Compound, Symmetry, Case, Functional, Remark, e²qQ/h of ²⁷Al [MHz], Voronoi spin population of the atom [electrons]
alpha-Al2O3, R-3c, "Ca on Al's site next to interstitial Cu, charge -1, spin 1/2, about C3 symmetry, nucleus: Al with 3 O at 1.78 Å and 1 Cu at 2.14 Å, with the most spin", PBEsol on HSE06 geometries, this charge is never the stable one, -9.84, 0.211
Al1 N1, -, "pair made of O incorporated on the N sublattice and Si incorporated on the Al sublattice, charge +1, spin 1/2, about Cs symmetry, nucleus: Al with 4 N at 1.87 to 1.92 Å, 3.02 Å from the atom with the most spin, mean of 2 alike", r2SCAN on HSE06 geometries, this charge is never the stable one, 4.07, 0.013